{"formula": "Sr2PdH4", "sg": "I4/mmm", "xc": "HSE", "average volume per atom [A^3/atom]": 15.1}
{"formula": "Ru2PtNi", "sg": "Cmmm", "case": "(100) biaxial strain, ε = +0.8%", "xc": "r²SCAN", "average volume per atom [A^3/atom]": 13.4}
{"formula": "BaPdSiGe2", "sg": "I4mm", "xc": "GGA-PBEsol", "average volume per atom [A^3/atom]": 20.4}
{"formula": "B2NAs", "sg": "P-4m2", "case": "at 2.5 GPa", "xc": "r²SCAN", "average volume per atom [A^3/atom]": 9.5}